Computed values

nitrogen substituting for oxygen in amorphous indium zinc oxide with In:Zn = 5:1, charge +1, as N bonded to an O, with O bonded to Zn at 1.97 Å, In at 2.22 Å, In at 2.34 Å, and N bonded to In at 2.14 Å, In at 2.17 Å, In at 2.44 Å
functional: DFT (r2SCAN)
remark: a learned potential made the glass; in a larger cell the conduction band may take its electrons
O–N bond distance: 1.591 Å
wavenumber of the highest harmonic normal mode of the defect in a frozen host: 720 1/cm
QTAIM charge of that O atom: -0.93 e
QTAIM charge of that N atom: -0.91 e

nitrogen substituting for oxygen in amorphous gallium zinc oxide with Ga:Zn = 1:2, charge +1, as N bonded to an O, with O bonded to Ga at 1.93 Å, Zn at 2.03 Å, and N bonded to Ga at 1.87 Å, Zn at 1.99 Å, Zn at 2.05 Å
functional: DFT (r2SCAN)
remark: a learned potential made the glass
O–N bond distance: 1.526 Å
wavenumber of the highest harmonic normal mode of the defect in a frozen host: 784 1/cm
QTAIM charge of that O atom: -0.91 e
QTAIM charge of that N atom: -0.91 e